{"compound": "Sb6S4Te5", "system": "freestanding sheet", "method": "DFT (LDA)", "remark": "doubtful", "ionisation energy [eV]": 5.28}
{"compound": "orthorhombic SnPbS2", "space_group": "Pmmm", "system": "neutral Sn on the Pb site (SnPb) (site 1 of 2), 24-site supercell, all Δμ = 0 relative to the elemental phases", "method": "DFT-r2SCAN", "defect formation enthalpy ΔHf [eV]": 0.57}
{"compound": "orthorhombic CsKZnSn", "space_group": "Ama2", "method": "DFT-PBEsol", "S-wave velocity of the polycrystalline material [km s⁻¹]": 1.195, "elastic-constant Debye temperature TD [K]": 118.1}
{"compound": "Y2Hf2Ir3", "space_group": "R-3m", "system": "(10-11) surface, 3.9 Å film", "method": "HISS", "vacuum work function [eV]": 2.71}
{"compound": "Sc2PAs", "space_group": "R-3m", "system": "neutral As vacancy, 28-atom cell, from the pure elements", "method": "TM", "remark": "doubtful: it includes the strain energy of another functional's geometry", "defect formation enthalpy ΔHf [eV]": 3.04}
{"compound": "NiWO4", "space_group": "P2/c", "system": "(010) surface, 16.9 Å film", "method": "r2SCAN+rVV10", "remark": "not the ground state", "ionisation energy [eV]": 8.05}
{"compound": "tetragonal Fe8Pt7Sb", "space_group": "I4/mmm", "system": "intermediate pair configuration", "method": "DFT-PBEsol", "density of states within about 0.4 eV of the Fermi energy [states/eV per atom]": 0.747, "near-EF spin polarization [%]": -44.38, "total spin moment ms of the cell [μ_B]": 49.4, "largest local magnetic moment (spin contribution) [μ_B]": 2.902, "E_int of the pair (< 0 for attraction) [eV]": 0.016}
{"compound": "tetragonal Pb3SnSe2Te2", "space_group": "P4mm", "system": "neutral Sn on the Pb site (SnPb) (site 2 of 3), cell size N_atoms = 32", "method": "r2SCAN+rVV10", "average outward breathing displacement of the defect's nearest neighbours [Å]": -0.039, "maximum host-atom displacement [Å]": 0.078}
{"compound": "monoclinic CaMg8Al4", "space_group": "C2/m", "system": "neutral Ca self-interstitial (Ca_i), cell size N_atoms = 26", "method": "AM05", "density of states within about 0.4 eV of the Fermi energy [states/eV per atom]": 0.443}
{"compound": "cubic Ni3Sb4O6F6", "space_group": "I-43m", "system": "N replacing O (NO), substituted fraction x = 1/12", "method": "DFT-HSE06", "remark": "not the ground state", "calculated max. energy gap near EF [eV]": 1.632, "calculated E_LUMO − E_HOMO [eV]": 1.632, "largest local magnetic moment (spin contribution) [μ_B]": 1.797}
{"compound": "monoclinic La3NiCu3(100) slab", "space_group": "C2/m", "system": "t_film = 10.0 Å", "method": "HSE12s", "calculated Eg [eV]": 0.00}
{"compound": "tetragonal Mg3ScNi4", "space_group": "P4/mmm", "method": "r2SCAN+rVV10", "volume per atom [A^3/atom]": 14.1}
{"compound": "tetragonal SnGeSi4", "space_group": "I-4m2", "system": "Bi replacing Sn (BiSn), substituted fraction x = 1/5", "method": "DFT-HSE06", "remark": "doubtful: it includes the strain energy of another functional's geometry", "ΔE_sub [eV]": 1.34}
{"compound": "tetragonal MnFeNi14", "space_group": "P4/mmm", "system": "neutral vacant Ni site (VNi) (site 1 of 5), 32-site supercell, all Δμ = 0 relative to the elemental phases", "method": "SevenNet-l3i5 (machine-learned potential)", "defect formation enthalpy ΔHf [eV]": 1.19}
{"compound": "orthorhombic AgTe3I", "space_group": "Pmna", "system": "S replacing Te (STe) (3-fold site), substituted fraction x = 1/24", "method": "r2SCAN+D3(BJ)", "remark": "doubtful: it includes the strain energy of another functional's geometry", "ΔE_sub [eV]": 0.02}
{"compound": "trigonal Ba2Rh(11-20) slab", "space_group": "P-3m1", "system": "t_film = 11.1 Å", "method": "DFT (LDA)", "E_surf [J/m^2]": 0.59}
{"compound": "V2Co3NiSi6", "space_group": "R3m", "system": "neutral Co vacancy (site 3 of 3), 36-atom cell, from the pure elements", "method": "DFT (LDA)", "remark": "doubtful: it includes the strain energy of another functional's geometry", "defect formation enthalpy ΔHf [eV]": 2.82}
{"compound": "monoclinic Sn3PbO8", "space_group": "Pm", "method": "PBEsol+D3", "remark": "doubtful: it includes the strain energy of another functional's geometry", "mixing energy relative to PbO2 and SnO2 in the Pnma structure [meV/atom]": 10.40}
{"compound": "monoclinic Ta3MoAs3P", "space_group": "Cm", "method": "DFT-PBEsol", "volume per atom [A^3/atom]": 16.3}
{"compound": "monoclinic YInAl4N6", "space_group": "Cm", "system": "Ge replacing Al (GeAl) (site 1 of 2), substituted fraction x = 1/12", "method": "DFT-r2SCAN", "ΔE_sub [eV]": 4.16}
{"compound": "Tl5Br4I", "space_group": "C2/m", "system": "(100) surface, 6.8 Å film", "method": "MACE-MPA-0 (machine-learned potential)", "E_surf [J/m^2]": 0.17}
{"compound": "orthorhombic CoPt3", "space_group": "Pmmm", "method": "DFT-PBEsol", "density of states within about 0.4 eV of the Fermi energy [states/eV per atom]": 1.262, "near-EF spin polarization [%]": -24.03, "G_VRH [GPa]": 100.1, "Young's modulus E in the Hill approximation [GPa]": 266.9, "largest local magnetic moment (spin contribution) [μ_B]": 1.964, "Poisson's ratio (Hill)": 0.333, "experiment": "CoPt3 (L1_2 ordered, Pm-3m): ordered moment 1.64 μB (for Co, bulk, chemically ordered, polarized neutron scattering)"}
{"compound": "PbAt2", "space_group": "R-3m", "system": "sheet, 3 layers", "method": "r2SCAN+rVV10", "⟨dNN⟩ [Å]": 3.312, "thickness d from the bottommost to the topmost atom [Å]": 18.56, "mean spacing of neighbouring layers [Å]": 7.309}
{"compound": "monoclinic CoPt2Ni4", "space_group": "C2/m", "method": "DFT-HSE06", "remark": "doubtful: it includes the strain energy of another functional's geometry", "formation enthalpy [eV per atom]": -0.25}
{"compound": "Mg5Rh2Pt", "space_group": "Pbam", "system": "neutral Mg vacancy (13-fold site), 32-atom cell", "method": "MS-B86bl", "density of states within about 0.4 eV of the Fermi energy [states/eV per atom]": 0.367}
{"compound": "Ba2NiOsO6", "space_group": "Fm-3m", "system": "Y substituting for Ba, 1 in 8", "method": "vdW-DF-cx", "remark": "doubtful: it includes the strain energy of another functional's geometry", "ΔE_sub [eV]": -0.49}
{"compound": "orthorhombic In5NAs4", "space_group": "Imm2", "system": "Hg replacing In (HgIn) (next to 2 N), substituted fraction x = 1/15", "method": "DFT-r2SCAN", "ΔE_sub [eV]": 1.45}
{"compound": "trigonal InAuCuBi", "space_group": "P3m1", "system": "neutral C interstitial defect (C_i), 36-site supercell, all Δμ = 0 relative to the elemental phases", "method": "DFT-HSE06", "remark": "doubtful: it includes the strain energy of another functional's geometry", "defect formation enthalpy ΔHf [eV]": 4.40}
{"compound": "ReTe2", "space_group": "P-1", "method": "r2SCAN+D3(BJ)", "CBM effective mass [m₀]": 0.91}
{"compound": "ZnSb2", "space_group": "P21/c", "system": "(100) surface, 9.8 Å film", "method": "DFT-r2SCAN", "ionisation energy [eV]": 4.56}
{"compound": "cubic CrSbSe(001) slab", "space_group": "P213", "system": "t_film = 6.3 Å", "method": "DFT-PBEsol", "remark": "doubtful", "vacuum work function [eV]": 4.59}
{"compound": "rhombohedral NiO (nickel oxide)", "space_group": "R-3m", "system": "As replacing O (AsO), substituted fraction x = 1/14", "method": "DFT-r2SCAN", "total spin moment ms of the cell [μ_B]": 1, "largest local magnetic moment (spin contribution) [μ_B]": 1.565}